Crystal, Space group, Case, Method, Remark, Highest optical phonon frequency at Γ [cm^-1]
Ti3Mo2, R-3m, "+2% biaxial strain in the (0001) plane, other dimensions held", EAM (force field), without LO-TO splitting, 297
Mn2SnS4, Cmmm, "+0.75% shear, axes [010] and [100]", MACE-MPA-0 (machine-learned potential), without LO-TO splitting, 282
TaZrCrMo3, R3m, -, PET-OMat-S (machine-learned potential), without LO-TO splitting, 348
BaSr2Zn, I4/mmm, -, PET-OMat-S (machine-learned potential), without LO-TO splitting, 102